Computed values

Compound & Symmetry & System & Functional & Result & lab value \\
\hline
Ruddlesden–Popper V$_2$Sr$_3$O$_7$ & I4/mmm, #139 & +1% [001] uniaxial strain & GGA-PBEsol & lattice parameter a 3.786 Å; cell length c 20.39 Å; ρ$_{calc}$ 5.416 g/cm3; mean nearest-neighbour distance 2.079 Å; smallest first-neighbour distance of vanadium 1.893 Å; longest V–X distance (X = first-shell neighbor) 1.990 Å & unstrained V2Sr3O7 (tetragonal, I4/mmm): a = 3.839, c = 20.25 Å (polycrystal, powder X-ray diffraction) \\
ReCl6 & R-3 & at 4 GPa & r2SCAN+rVV10 & lattice parameter a 5.674 Å; cell length c 15.61 Å; ρ$_{calc}$ 4.568 g/cm3; mean nearest-neighbour distance 2.270 Å; smallest first-neighbour distance of rhenium 2.270 Å; longest Re–X distance (X = first-shell neighbor) 2.270 Å & - \\
ZnN$_2$O$_6$ & Pa-3, #205 & - & GGA-PBEsol & lattice parameter a 7.495 Å; ρ$_{calc}$ 2.988 g/cm3; mean nearest-neighbour distance 1.354 Å; smallest first-neighbour distance of nitrogen 1.259 Å; longest N–X distance (X = first-shell neighbor) 1.259 Å & - \\
Pb2ZnTe3 & I4/mmm & - & GGA-PBE & lattice parameter a 4.559 Å; cell length c 18.59 Å; ρ$_{calc}$ 7.418 g/cm3; mean nearest-neighbour distance 2.919 Å & - \\
WPI & P-6m2, #187 & - & PBE+D3(BJ) & lattice parameter a 3.332 Å; cell length c 12.19 Å; ρ$_{calc}$ 9.684 g/cm3; mean nearest-neighbour distance 2.616 Å; smallest first-neighbour distance of tungsten 2.437 Å; longest W–X distance (X = first-shell neighbor) 2.796 Å & - \\
TiZrHf$_2$Si$_4$ & Pm, #6 & ε$_{biax}$ = +3% in the (001) plane & r2SCAN meta-GGA & lattice parameter a 5.355 Å; b lattice parameter 3.852 Å; cell length c 6.667 Å; ρ$_{calc}$ 7.346 g/cm3; mean nearest-neighbour distance 2.597 Å; smallest first-neighbour distance of titanium 2.646 Å & - \\
ordered Hf$_{0.6}$Zr$_{0.4}$N & R-3m, #166 & ε$_{biax}$ = -0.75% in the (0001) plane & GGA-PBEsol & lattice parameter a 3.168 Å; cell length c 39.44 Å; ρ$_{calc}$ 11.46 g/cm3; mean nearest-neighbour distance 2.234 Å; smallest first-neighbour distance of zirconium 2.284 Å; longest Zr–X distance (X = first-shell neighbor) 2.290 Å & - \\
LaN$_3$O$_6$ & R3m, #160 & ε$_{biax}$ = -1.2% in the (0001) plane & GGA-PBEsol & lattice parameter a 10.19 Å; cell length c 4.324 Å; ρ$_{calc}$ 3.546 g/cm3; mean nearest-neighbour distance 1.379 Å; smallest first-neighbour distance of oxygen 1.249 Å; longest O–X distance (X = first-shell neighbor) 1.265 Å & - \\